Simulation summary

Tl3W2Cl9 (P63/mmc) by r2SCAN+U+rVV10 → W spin moment magnitude (with SOC) 1.73 μB